First-principles data

Mg₂HgCdSe₄ [I4̄2m, tetragonal] by DD-r2SCANH with spin-orbit coupling -> minimum direct energy gap less the fundamental gap with the dielectric-dependent hybrid DD-r²SCANH 0.00 eV
Na₃LaO₃ [Pm3̄m, cubic] by DD-r2SCANH with spin-orbit coupling -> minimum direct energy gap less the fundamental gap with the dielectric-dependent hybrid DD-r²SCANH 0.00 eV
zirconium dioxide (ZrO₂) [P4₂/nmc, tetragonal] by DD-r2SCANH with spin-orbit coupling -> minimum direct energy gap less the fundamental gap with the dielectric-dependent hybrid DD-r²SCANH 0.08 eV
K3Nb(O2)4 [I-42m] by DD-r2SCANH with spin-orbit coupling -> minimum direct energy gap less the fundamental gap with the dielectric-dependent hybrid DD-r²SCANH 0.15 eV
CuCdGaS3 [C2221] by DD-r2SCANH with spin-orbit coupling -> minimum direct energy gap less the fundamental gap with the dielectric-dependent hybrid DD-r²SCANH 0.00 eV
InGeSe₃ [P3̄1m, trigonal] by DD-r2SCANH with spin-orbit coupling -> minimum direct energy gap less the fundamental gap with the dielectric-dependent hybrid DD-r²SCANH 0.21 eV
Sr₃(BO₃)P [P6₃/mmc, hexagonal] by DD-r2SCANH with spin-orbit coupling -> minimum direct energy gap less the fundamental gap with the dielectric-dependent hybrid DD-r²SCANH 0.17 eV
γ-In2Se3 [P61] by DD-r2SCANH with spin-orbit coupling -> minimum direct energy gap less the fundamental gap with the dielectric-dependent hybrid DD-r²SCANH 0.00 eV
K4P2O7 [P63/mmc] by DD-r2SCANH -> minimum direct energy gap less the fundamental gap with the dielectric-dependent hybrid DD-r²SCANH 0.00 eV
Sr3GeO [Pnma] by DD-r2SCANH with spin-orbit coupling -> minimum direct energy gap less the fundamental gap with the dielectric-dependent hybrid DD-r²SCANH 0.00 eV
Ba₂Mg₃H₁₀ [C2/m, monoclinic] by DD-r2SCANH with spin-orbit coupling -> minimum direct energy gap less the fundamental gap with the dielectric-dependent hybrid DD-r²SCANH 0.39 eV
Ag2MgSiTe4 [I-42m] by DD-r2SCANH with spin-orbit coupling -> minimum direct energy gap less the fundamental gap with the dielectric-dependent hybrid DD-r²SCANH 0.00 eV
KSmS₂ [R3̄m, rhombohedral] by DD-r2SCANH (remark: 4f levels left out) -> minimum direct energy gap less the fundamental gap with the dielectric-dependent hybrid DD-r²SCANH 0.62 eV
InAsO₃ [Pnma, orthorhombic] by DD-r2SCANH with spin-orbit coupling -> minimum direct energy gap less the fundamental gap with the dielectric-dependent hybrid DD-r²SCANH 0.15 eV
La₂Pd₂O₅ [P4₂/m, tetragonal] by DD-r2SCANH with spin-orbit coupling -> minimum direct energy gap less the fundamental gap with the dielectric-dependent hybrid DD-r²SCANH 0.09 eV
calcite-type aluminum orthoborate [R3̄c, rhombohedral] by DD-r2SCANH -> minimum direct energy gap less the fundamental gap with the dielectric-dependent hybrid DD-r²SCANH 0.11 eV
Ba2Sr2CaTi5O15 [Pm] by DD-r2SCANH with spin-orbit coupling -> minimum direct energy gap less the fundamental gap with the dielectric-dependent hybrid DD-r²SCANH 0.37 eV
ZnAlPSe [R3m] by DD-r2SCANH with spin-orbit coupling -> minimum direct energy gap less the fundamental gap with the dielectric-dependent hybrid DD-r²SCANH 0.25 eV
spinel magnesium orthogermanate by DD-r2SCANH with spin-orbit coupling -> minimum direct energy gap less the fundamental gap with the dielectric-dependent hybrid DD-r²SCANH 0.00 eV
ScGaO₃ [P6₃cm, hexagonal] by DD-r2SCANH with spin-orbit coupling -> minimum direct energy gap less the fundamental gap with the dielectric-dependent hybrid DD-r²SCANH 0.12 eV
Hg2ZnS3 [Cmc21] by DD-r2SCANH with spin-orbit coupling -> minimum direct energy gap less the fundamental gap with the dielectric-dependent hybrid DD-r²SCANH 0.00 eV
SiSeS [P2₁/c, monoclinic] by DD-r2SCANH with spin-orbit coupling -> minimum direct energy gap less the fundamental gap with the dielectric-dependent hybrid DD-r²SCANH 0.03 eV
Zr₃SnO₈ [P4̄3m, cubic] by DD-r2SCANH with spin-orbit coupling -> minimum direct energy gap less the fundamental gap with the dielectric-dependent hybrid DD-r²SCANH 0.05 eV
NiSi₃P₄ [I4̄2m, tetragonal] by DD-r2SCANH -> minimum direct energy gap less the fundamental gap with the dielectric-dependent hybrid DD-r²SCANH 0.16 eV
Cd₄Te₃Se [P4̄3m, cubic] by DD-r2SCANH with spin-orbit coupling -> minimum direct energy gap less the fundamental gap with the dielectric-dependent hybrid DD-r²SCANH 0.00 eV
Ba₃SrNb₂O₉ [P3̄m1, trigonal] by DD-r2SCANH with spin-orbit coupling -> minimum direct energy gap less the fundamental gap with the dielectric-dependent hybrid DD-r²SCANH 0.06 eV
InNb₃O₉ [Cc, monoclinic] by DD-r2SCANH with spin-orbit coupling -> minimum direct energy gap less the fundamental gap with the dielectric-dependent hybrid DD-r²SCANH 0.00 eV
aluminum monotelluride (AlTe) [P6₃/mmc, hexagonal] by DD-r2SCANH with spin-orbit coupling -> minimum direct energy gap less the fundamental gap with the dielectric-dependent hybrid DD-r²SCANH 1.18 eV
Sr₂Ti₃O₈ [Pmmn, orthorhombic] by DD-r2SCANH with spin-orbit coupling -> minimum direct energy gap less the fundamental gap with the dielectric-dependent hybrid DD-r²SCANH 0.18 eV
K2Sb4S7 [C2/c] by DD-r2SCANH with spin-orbit coupling -> minimum direct energy gap less the fundamental gap with the dielectric-dependent hybrid DD-r²SCANH 0.22 eV
AcBN₂ [P1̄, triclinic] by DD-r2SCANH with spin-orbit coupling -> minimum direct energy gap less the fundamental gap with the dielectric-dependent hybrid DD-r²SCANH 0.15 eV
In3GaO6 [Ia-3] by DD-r2SCANH with spin-orbit coupling -> minimum direct energy gap less the fundamental gap with the dielectric-dependent hybrid DD-r²SCANH 0.07 eV